Simulation summary

r²SCAN with HSE06 band edges run on alpha-quartz GeO2 in P3121, Sn on Ge's site, with the pure elements as reservoirs (remark: not checked against measurements) finished: formation energy with Fermi level in mid gap = 0.93 eV, most stable charge with Fermi level in mid gap = 0.00 e
HSE06 run on diamond cubic Si in Fd-3m, no. 227, nearest-neighbor Al_{Si}–Fe_{i} pair, charge +1, spin 2, about Cs symmetry, nucleus: Si with 4 Si at 2.36 to 2.40 Å and 1 Fe at 2.90 Å, 2.9 Å from the atom with the most spin, mean of 2 alike (remark: the isotropic part lacks core polarization) finished: isotropic ²⁹Si hyperfine coupling a = -5.65 MHz, axial ²⁹Si hyperfine coupling b (A∥ = a + 2b) = -0.57 MHz